First-principles data

Crystal  Symmetry  Method  Result  measured
RbAsF6 (rubidium hexafluoroarsenate)  R-3, #148  r2SCAN  valence-band hole effective mass within the ab plane 22 mₑ; m*_h,∥c 34 mₑ  -
Y2V2O7  P-1  r2SCAN+U  conduction-band effective mass 7.50 mₑ  -
CaY3As4  P2/c  r2SCAN+rVV10  mean atoms-in-molecules (AIM) charge on Ca 1.42 e; mean atoms-in-molecules (AIM) charge on Y 1.82 e; mean atoms-in-molecules (AIM) charge on As -1.72 e  -
TlInF3  I4/mmm, #139  r2SCAN  energy above the convex hull 0.0 meV per atom; E_coh per atom 3.74 eV atom⁻¹; density 6.72 g/cm³; SOC-corrected formation energy -2.275 eV atom⁻¹  -
NaLiTcO4  Cmcm, #63  r2SCAN  formation enthalpy -1.8 eV atom⁻¹  -
La2NiPtO6  C2/m, #12  r2SCAN+U  magnetization M 0.0 Bohr magnetons per atom  -
C16H23N3O6  P1  r2SCAN+rVV10  second-order elastic constant C44 6.7 GPa; second-order elastic constant C55 10.6 GPa; second-order elastic constant C66 3.1 GPa; second-order elastic constant C14 -1.3 GPa; second-order elastic constant C15 4.3 GPa; second-order elastic constant C16 -2.0 GPa  -
RhPdZn6  Fmmm, #69  r2SCAN  formation enthalpy -0.3 eV atom⁻¹  -
YRh6Sb4  P-6m2, #187  r2SCAN  occupation n_5p per Sb atom 3.2; centre of gravity of the occupied Sb 5p states with respect to the Fermi energy -4.58 eV  -
Ca2CoFeO6  P-1, #2  r2SCAN+U  magnetization M 0.7 Bohr magnetons per atom  -
CrTeSe  P21/m, #11  r2SCAN+rVV10  second-order elastic constant C44 13.3 GPa; second-order elastic constant C55 8.8 GPa; second-order elastic constant C66 29.0 GPa; second-order elastic constant C15 1.2 GPa; second-order elastic constant C25 -8.1 GPa; second-order elastic constant C35 -0.6 GPa  -
Zr6Cu16Al7  Fm-3m, #225  r2SCAN  occupation n_4d per Zr atom 3.1; centre of gravity of the occupied Zr 4d states with respect to the Fermi energy -2.04 eV; occupation n_3d per Cu atom 9.7; centre of gravity of the occupied Cu 3d states with respect to the Fermi energy -3.60 eV; occupation n_3p per Al atom 2.8; centre of gravity of the occupied Al 3p states with respect to the Fermi energy -3.29 eV  -
TaMo  Cmmm, #65  r2SCAN  principal component of the electric field gradient at the tantalum site 3.32 ×10²¹ V/m²; quadrupole asymmetry parameter for tantalum 0.91; absolute value of eQV_zz/h at the tantalum nucleus 255 MHz; highest-frequency Ta NQR line 49.7 MHz; principal component of the electric field gradient at the molybdenum site -1.66 ×10²¹ V/m²; quadrupole asymmetry parameter for molybdenum 0.35  -
Ca2SnSbN  P4/mmm, #123  r2SCAN  DOS(E_F) (with SOC) 0.21 per eV per atom  -
AlAsO4 (aluminium arsenate)  I41md, #109  r2SCAN shifted to the HSE06 gap  refractive index in the long-wavelength limit 1.90; high-frequency dielectric constant ε_∞ 3.61; index of refraction n for 589 nm light 1.93; long-wavelength birefringence 0.059; birefringence at a wavelength of 589 nm 0.054; Abbe number 38  AlAsO4 (trigonal, P3121): refractive index = 1.596 (at 589.6 nm)
Ta3W5  P4/mmm, #123  r2SCAN  intensity reflection coefficient at 450 nm 52 %; intensity reflection coefficient at 550 nm 54 %; intensity reflection coefficient at 633 nm 57 %; intensity reflection coefficient at 650 nm 57 %  -
Rh5Zn6Ga  Immm, #71  r2SCAN  formation enthalpy -0.4 eV atom⁻¹  -
LaZnSi  P-6m2, #187  r2SCAN  minimum zinc–silicon bond distance d_min 2.43 Å; minimum lanthanum–zinc bond distance d_min 3.29 Å  -
TiNbGeC  P-6m2, #187  r2SCAN  B_0 184 GPa  -
YH3 (yttrium trihydride)  P-3c1, #165  r2SCAN  shear modulus of elasticity 57.8 GPa; elastic modulus 140 GPa; Poisson ratio 0.21; density 3.99 g/cm³; bulk modulus −V(∂P/∂V) 81.5 GPa; elastic anisotropy index Aᵁ 0.52  density = 3.946 g/cm³ (hexagonal), bulk modulus = 71.9 GPa (hexagonal (hcp metal sublattice), pressure derivative 5.0, equation of state fit)
SrCa5Sb4  C2/m, #12  r2SCAN+rVV10  second-order elastic constant C11 32.6 GPa; second-order elastic constant C12 31.5 GPa; second-order elastic constant C13 11.6 GPa; second-order elastic constant C22 72.6 GPa; second-order elastic constant C23 24.1 GPa; second-order elastic constant C33 85.0 GPa  -
Y3Au7Si4  C2/m  r2SCAN  intensity reflection coefficient at 450 nm 52 %; intensity reflection coefficient at 550 nm 54 %; intensity reflection coefficient at 633 nm 54 %; intensity reflection coefficient at 650 nm 54 %  -
HfCrGe  I4/mmm  r2SCAN  magnetization M 0.0 Bohr magnetons per atom  -
Sc4ZrAg  P4/mmm, #123  r2SCAN  magnetization M 0.0 Bohr magnetons per atom  -